Simulation summary

r2SCAN+rVV10 shifted to the HSE06 gap gives Cd4Te3S (Pmm2) a calculated absorption onset energy minus bandgap of 0.16 eV, a direct absorption onset at α = 10 μm⁻¹ of 2.92 eV, an optical absorption coefficient for vertical transitions at a wavelength of 589 nm of 5.0 per μm and an ideal solar cell efficiency for a 0.5 μm thick absorber with direct absorption only of 28.9 %.